First-principles data

compound & symmetry & case & functional & volume per atom [Å3/atom] \\
\hline
rhombohedral Sc₄Pd₃In & R3̄m & - & OFR2 & 19 \\
orthorhombic Pb₅Sn₂Se₇ & Immm & Immm chemical order, 48% hetero-pairs & r²SCAN & 29 \\